DFT results

hexagonal Tl3Lu5 (P6_3/mcm, hexagonal), neutral thallium vacancy, 32-site supercell, μ_Tl at the Tl-rich limit
functional: r2SCAN
defect formation enthalpy ΔHf: 2.3 eV

inverse perovskite InLa3N, neutral indium vacancy, 40-atom simulation cell, with respect to the elemental phases
functional: PET-OMat-S (machine-learned potential)
defect formation enthalpy ΔHf: 2.8 eV

Ca2RhAl3 (R-3m), neutral Ca-on-Al antisite, 24-atom cell, from the pure elements
functional: PBEsol
defect formation enthalpy ΔHf: 1.9 eV

orthorhombic AlInPSb (Pmm2, orthorhombic), neutral indium vacancy (site 1 of 3), 24-atom simulation cell, with respect to the elemental phases
functional: vdW-DF-C09
defect formation enthalpy ΔHf: 1.1 eV

tetragonal In2Hf (P4/mmm, tetragonal), neutral carbon at an interstitial site, 24-site supercell, μ_Hf at the Hf-rich limit
functional: HSE06
remark: doubtful: it includes the strain energy of another functional's geometry
defect formation enthalpy ΔHf: -0.3 eV

half-Heusler PtYbSb, neutral interstitial ytterbium, 24-atom simulation cell, with respect to the elemental phases
functional: r2SCAN
defect formation enthalpy ΔHf: -0.7 eV

cubic Rh3Ru (Pm-3m, cubic), neutral rhodium vacancy, 32-site supercell, μ_Rh at the Rh-rich limit
functional: vdW-DF-cx
remark: doubtful: it includes the strain energy of another functional's geometry
defect formation enthalpy ΔHf: 2.5 eV

Cs2NbClI5 (I4mm), neutral I vacancy (site 2 of 2), 36-atom cell, from the pure elements
functional: r2SCAN+SOC
remark: doubtful: it includes the strain energy of another functional's geometry
defect formation enthalpy ΔHf: 1.8 eV

monoclinic Cd5PbS3Se3 (Cm, monoclinic), neutral cadmium vacancy (site 3 of 5), 36-atom simulation cell, with respect to the elemental phases
functional: r2SCAN
defect formation enthalpy ΔHf: 3.2 eV

orthorhombic Al12WNb2Ti (Cmm2, orthorhombic), neutral niobium-on-aluminum antisite (next to 8 Al, 1 Nb, 1 Ti and 2 W), 48-atom simulation cell, with respect to the elemental phases
functional: MACE-MPA-0 (machine-learned potential)
defect formation enthalpy ΔHf: 1.4 eV

monoclinic Ga5In2As6Sb (Cm, monoclinic), neutral hydrogen at an interstitial site, 42-atom simulation cell, with respect to the elemental phases
functional: PBEsol
remark: doubtful
defect formation enthalpy ΔHf: 1.5 eV

NaSrTa2O6 (Cmmm), neutral O vacancy (site 3 of 3), 30-atom cell, from the pure elements
functional: MACE-MPA-0 (machine-learned potential)
remark: doubtful: a label or description may not fit the structure that was computed
defect formation enthalpy ΔHf: 6.1 eV

rhombohedral Ni2CuGeO6 (R3, rhombohedral), neutral nickel vacancy (site 1 of 2), 40-atom simulation cell, with respect to the elemental phases
functional: r2SCAN
remark: doubtful: the cells may be in different spin or electronic states, so their differences needn't come from the stated change
defect formation enthalpy ΔHf: 4.3 eV

tetragonal PdCuLaSb2 (P4/nmm, tetragonal), neutral boron at an interstitial site, 40-atom simulation cell, with respect to the elemental phases
functional: vdW-DF3-opt2
remark: doubtful: it includes the strain energy of another functional's geometry
defect formation enthalpy ΔHf: 2.3 eV

tetragonal HgCd2S2Se (I-4m2, tetragonal), neutral mercury-on-cadmium antisite, 30-atom simulation cell, with respect to the elemental phases
functional: LDA
remark: doubtful: it includes the strain energy of another functional's geometry
defect formation enthalpy ΔHf: 0.8 eV

orthorhombic ZnCd3Se2Te2 (Amm2, orthorhombic), neutral selenium vacancy (next to 2 Cd and 2 Zn), 32-atom simulation cell, with respect to the elemental phases
functional: PBEsol
defect formation enthalpy ΔHf: 2.9 eV

monoclinic Nb5SiAs2 (C2/c, monoclinic), neutral hydrogen at an interstitial site, 32-atom simulation cell, with respect to the elemental phases
functional: PET-MAD-S 1.6 (machine-learned potential)
defect formation enthalpy ΔHf: 0.2 eV

tetragonal AlIn2AsSb2 (I-4m2, tetragonal), neutral interstitial indium, 30-atom simulation cell, with respect to the elemental phases
functional: PET-MAD-S 1.6 (machine-learned potential)
defect formation enthalpy ΔHf: 1.6 eV

tetragonal Sc8GeAs5 (I-4, tetragonal), neutral scandium vacancy (site 2 of 2), 28-atom simulation cell, with respect to the elemental phases
functional: PBEsol
defect formation enthalpy ΔHf: 1.8 eV

tetragonal TiSc4As5 (I4/m, tetragonal), neutral scandium vacancy, 40-atom simulation cell, with respect to the elemental phases
functional: r2SCAN+rVV10
defect formation enthalpy ΔHf: 4.5 eV

trigonal W2Nb2S7Te (P3m1, trigonal), neutral sulfur-on-tungsten antisite (site 2 of 2), 36-atom simulation cell, with respect to the elemental phases
functional: r2SCAN+D3(BJ)
remark: doubtful: the cells may differ in a second way, such as a distortion that only some of them made, so their differences needn't come from the stated change
defect formation enthalpy ΔHf: 4.9 eV

monoclinic InBi2Se4I (C2/m, monoclinic), neutral krypton at an interstitial site, 24-atom simulation cell, with respect to the elemental phases
functional: r2SCAN
defect formation enthalpy ΔHf: 2.0 eV

tetragonal Mo6WNb (P4/mmm, tetragonal), neutral niobium vacancy, 32-atom simulation cell, with respect to the elemental phases
functional: r2SCAN
defect formation enthalpy ΔHf: 3.9 eV

rhombohedral SnGaRu2Sc4 (R-3m, rhombohedral), neutral scandium vacancy (next to 1 Ga, 4 Ru, 6 Sc and 3 Sn), 32-atom simulation cell, with respect to the elemental phases
functional: HSE06
remark: doubtful: it includes the strain energy of another functional's geometry
defect formation enthalpy ΔHf: 1.7 eV

hexagonal AlNb4C2As (P-6m2, hexagonal), neutral arsenic vacancy, 32-atom simulation cell, with respect to the elemental phases
functional: HSE06
remark: doubtful: it includes the strain energy of another functional's geometry
defect formation enthalpy ΔHf: 2.5 eV

trigonal Zn5Hg3S6Se2 (P3m1, trigonal), neutral zinc vacancy (site 4 of 5), 48-atom simulation cell, with respect to the elemental phases
functional: r2SCAN
defect formation enthalpy ΔHf: 3.4 eV

hexagonal InCuSc (P6_3/mmc, hexagonal), neutral indium vacancy, 36-atom simulation cell, with respect to the elemental phases
functional: r2SCAN
defect formation enthalpy ΔHf: 2.2 eV

orthorhombic AlGa3Y4 (Pmm2, orthorhombic), neutral gallium vacancy (site 3 of 3), 32-atom simulation cell, with respect to the elemental phases
functional: HSE06
remark: doubtful: it includes the strain energy of another functional's geometry
defect formation enthalpy ΔHf: 2.6 eV

tetragonal Cu4Pd5 (I4/mmm, tetragonal), neutral palladium vacancy (next to 6 Cu and 6 Pd), 27-site supercell, μ_Cu at the Cu-rich limit
functional: MACE-MPA-0 (machine-learned potential)
defect formation enthalpy ΔHf: 1.1 eV

tetragonal Zn2Cu3Ta (P4/mmm, tetragonal), neutral tantalum vacancy, 24-atom simulation cell, with respect to the elemental phases
functional: r2SCAN+SOC
remark: doubtful
defect formation enthalpy ΔHf: 2.5 eV

tetragonal Ni8Ir (I4/mmm, tetragonal), neutral hydrogen at an interstitial site, 27-site supercell, μ_Ni at the Ni-rich limit
functional: PET-OMat-S (machine-learned potential)
defect formation enthalpy ΔHf: 0.2 eV

orthorhombic Ni5Co6Ir (Cmmm, orthorhombic), neutral nickel vacancy (site 3 of 3), 36-atom simulation cell, with respect to the elemental phases
functional: N12
remark: doubtful: it includes the strain energy of another functional's geometry
defect formation enthalpy ΔHf: 2.1 eV